Ac<sub>2</sub>O<sub>3</sub> (actinium oxide) (C2/m, #12), (201) slab by GGA-PBEsol => ionization potential (IP) 4.4 eV
HBO<sub>2</sub> (metaboric acid) (P2<sub>1</sub>/c, #14), (102) slab by r²SCAN => ionization potential (IP) 7.0 eV
(0001)-oriented Mo1 S4 W1 surface (P-3m1, #164) by r²SCAN+rVV10 => ionization potential (IP) 5.5 eV
(101)-oriented Li1 Mg2 P1 Sb1 surface (Immm, #71) by r²SCAN+rVV10 => ionization potential (IP) 3.9 eV
CsSrI<sub>3</sub> (cesium strontium iodide) (Cmcm, #63), (130) slab by r²SCAN => ionization potential (IP) 5.8 eV
(11-20)-oriented H1 Mo3 O8 Sc1 surface (P6<sub>3</sub>mc, #186) by r²SCAN+U => ionization potential (IP) 5.3 eV
(011)-oriented Ga2 O9 Tb4 surface (P2<sub>1</sub>/c, #14) by r²SCAN (remark: 4f levels left out) => ionization potential (IP) 5.5 eV
(0001)-oriented In5 Lu5 Se2 Te8 surface (R-3m, #166) by r²SCAN => ionization potential (IP) 3.1 eV
(110)-oriented Mn1 N2 Ti1 surface (I-42d, #122) by r²SCAN => ionization potential (IP) 3.5 eV
(100)-oriented Cs2 F5 Nb1 O2 surface (Fmm2, #42) by r²SCAN+rVV10 => ionization potential (IP) 5.6 eV
(100)-oriented O2 Sn1 Zn1 surface (Pbca, #61) by r²SCAN => ionization potential (IP) 5.7 eV
(100)-oriented Mg2 N3 Ta1 surface (Cmc2<sub>1</sub>, #36) by r²SCAN => ionization potential (IP) 4.9 eV
(100)-oriented Ca2 Hf3 O8 surface (C2/m, #12) by r²SCAN => ionization potential (IP) 4.5 eV
(0001)-oriented Mg4 O5 V1 surface (P6<sub>3</sub>/mmc, #194) by r²SCAN+U => ionization potential (IP) 5.2 eV
RbPrCdS3 (Cmcm), (010) surface by r²SCAN+rVV10 (remark: 4f levels left out) => ionization potential (IP) 3.8 eV
(100)-oriented Cs1 Ga1 Sb2 surface (Pna2<sub>1</sub>, #33) by r²SCAN+rVV10 => ionization potential (IP) 1.8 eV
(100)-oriented Bi1 Li1 O2 surface (Iba2, #45) by r²SCAN => ionization potential (IP) 5.4 eV
Li<sub>2</sub>ZnBr<sub>4</sub> (lithium zinc bromide) (Pnma, #62), (210) slab by r²SCAN+rVV10 => ionization potential (IP) 7.3 eV
(102)-oriented Ba2 O5 Sc2 surface (P4/mmm, #123) by r²SCAN => ionization potential (IP) 4.6 eV
(100)-oriented Al2 Li1 P1 S2 surface (Pnnm, #58) by r²SCAN => ionization potential (IP) 5.5 eV
(101)-oriented Cr1 Ni2 O8 W1 surface (Pmmn, #59) by r²SCAN => ionization potential (IP) 7.2 eV
(110)-oriented Ca1 Pb4 Se5 surface (I4/mmm, #139) by r²SCAN+rVV10 => ionization potential (IP) 4.7 eV
BN (F-43m), (110) surface by r²SCAN+rVV10 => ionization potential (IP) 7.0 eV
(101)-oriented Cs1 O6 Sc1 Se2 surface (Pnma, #62) by r²SCAN+rVV10 => ionization potential (IP) 5.2 eV